DFT results

Calculations on Co4AlSi in P-6m2 with LDA (VWN) yield a density of states within about 0.2 eV of the Fermi level of 1.425 states/eV per atom and a largest spin moment on one atom of 0.000 μB.
Calculations on 1T-platinum diselenide (+1.2% biaxial strain in the (0001) plane) with PBE+D3(BJ) yield a density of states within about 0.2 eV of the Fermi level of 0.251 states/eV per atom, an energy relative to the unstrained cell of 3.255 meV/atom and a mean in-plane stress, positive in tension of 2.260 GPa.
Calculations on RhAl (rhodium aluminide) in R3̄m (on the lattice of CoAl) with DFT (PBE) yield a density of states within about 0.2 eV of the Fermi level of 0.543 states/eV per atom and a mean Fermi velocity of 6.540 10⁵ m/s.
With WC, we obtain for WAlN₂ in Pmm2 a density of states within about 0.2 eV of the Fermi level of 0.232 states/eV per atom and a mean Fermi velocity of 5.378 10⁵ m/s.
Calculations on Ni₄GeSi₃ in R3 (-1% biaxial strain in the (0001) plane) with DFT (PBEsol) yield a density of states within about 0.2 eV of the Fermi level of 0.342 states/eV per atom, an energy relative to the unstrained cell of 1.938 meV/atom and a mean in-plane stress, positive in tension of -2.710 GPa.
With WC, we obtain for MoP in F-43m a density of states within about 0.2 eV of the Fermi level of 1.074 states/eV per atom, a mean Fermi velocity of 2.752 10⁵ m/s, a spin polarisation near the Fermi level of -17.24 % and a largest spin moment on one atom of 0.837 μB.
With DFT (PBE), we obtain for AgCu₃Ni₂Sn₂ in Amm2 (at 8 GPa) a density of states within about 0.2 eV of the Fermi level of 0.425 states/eV per atom.
Calculations on AlB3N2P2 in Pmm2 with r2SCAN+rVV10 (remark: doubtful) yield a density of states within about 0.2 eV of the Fermi level of 0.094 states/eV per atom.